- reaction Ir(EtCp)(cod)* → Ir(cod)* + (EtCp)* on Ir(211) precovered with 1.1 (EtCp) per nm², 1.82 nm² cell, cod: 1,5-cyclooctadiene: optB88-vdW//rev-vdW-DF2 (remark: the same calculation in rev-vdW-DF2 missed its lab check on clean surfaces' barriers; the layer rearranges into a higher form than its reference, and a lower one may exist; an adsorbate's ring lies on the surface, and has nearly left its metal; the barrier may be far too high, as the path may not begin at the reactant's lowest pose; the search may have missed a lower arrangement of the layer; the path may rise further; only an estimate, as no saddle converged) activation energy from the adsorbed reactant 2.85 eV
- CHCH(CH)O(a) → CHCHO(a) + CH(a) on the rhodium (100) surface: rev-vdW-DF2 (remark: this method missed its lab check) activation energy from the adsorbed reactant 0.47 eV
- reaction Ru(CH3)Cp(CO)2* → Ru(CH3)(CO)2* + (Cp)* on Ru(0001) precovered with 7.5 NH per nm², slab area 1.59 × 10⁻¹⁴ cm² per cell: r²SCAN+rVV10//rev-vdW-DF2 (remark: the same calculation in rev-vdW-DF2 missed its lab check on clean surfaces' barriers; the layer has a lower arrangement that the search missed; DFT didn't follow the whole path; an earlier saddle may be higher) activation energy from the adsorbed reactant 1.83 eV, apparent activation barrier, referenced to the gas-phase reactant -0.95 eV
- dissociation of adsorbed MoI4 into adsorbed MoI3 and I on O-precovered Mo(110) (10.7 O atoms per nm²), slab area 1.12 × 10⁻¹⁴ cm² per cell: r²SCAN+rVV10//rev-vdW-DF2 (remark: the same calculation in rev-vdW-DF2 missed its lab check on clean surfaces' barriers; the layer rearranges into a higher form than its reference, and a lower one may exist; it may split as it lands; the layer has a lower arrangement that the search missed; the saddle has no imaginary mode on a rigid slab) activation energy from the adsorbed reactant 0.99 eV
- the reaction Cu(P(CH3)3)(acac)* → Cu(P(CH3)3)* + acac* on Al/Cu-terminated η2-CuAl(001) (axes b < c < a), acac: acetylacetonate: optB88-vdW//rev-vdW-DF2 (remark: the same calculation in rev-vdW-DF2 missed its lab check) activation energy from the adsorbed reactant 0.24 eV, apparent activation barrier, referenced to the gas-phase reactant -3.25 eV
- bond cleavage in adsorbed SiBr2I2 yielding SiBrI2* + Br* on the Mo/Si termination of tetragonal MoSi2(110): rev-vdW-DF2 (remark: this method missed its lab check; the barrier may be too low, as DFT didn't follow the whole path) activation energy from the adsorbed reactant 0.24 eV, apparent activation barrier, referenced to the gas-phase reactant -2.74 eV
- cleavage of AlClI2* into AlI2* + Cl* on a D0₂₃ ZrAl3(110) slab terminated by Al: r²SCAN+rVV10//rev-vdW-DF2 (remark: the same calculation in rev-vdW-DF2 missed its lab check) activation energy from the adsorbed reactant 0.13 eV, apparent activation barrier, referenced to the gas-phase reactant -2.48 eV
- the reaction CH2NH* → CH2* + NH* on Co/Si-terminated CoSi2(110): optB88-vdW//rev-vdW-DF2 (remark: the same calculation in rev-vdW-DF2 missed its lab check) activation energy from the adsorbed reactant 0.98 eV, apparent activation barrier, referenced to the gas-phase reactant -1.03 eV
- the reaction HCOOH* → HCOO* + H* on Pt(111): rev-vdW-DF2 (remark: this method missed its lab check) activation energy from the adsorbed reactant 0.52 eV, apparent activation barrier, referenced to the gas-phase reactant -0.09 eV
- SiCl4(ad) → SiCl3(ad) + Cl(ad) on RuSi(110) (CsCl prototype, Ru/Si-terminated) with TMM precoverage 2.1 nm⁻², 0.97 nm² cell, tmm: trimethylenemethane: RPBE//rev-vdW-DF2 (remark: DFT didn't follow the whole path; the reactant is unbound in this method, so this means little) activation energy from the adsorbed reactant 1.24 eV
- the reaction Hf(N(CH3)2)2Cp(NH)* → Hf(N(CH3)2)2(Cp)* + NH* on Hf/N-terminated HfN(100): optB88-vdW//rev-vdW-DF2 (remark: the same calculation in rev-vdW-DF2 missed its lab check; the barrier may be far too high, as the path may not begin at the reactant's lowest pose; only an estimate, as no saddle converged) activation energy from the adsorbed reactant 1.76 eV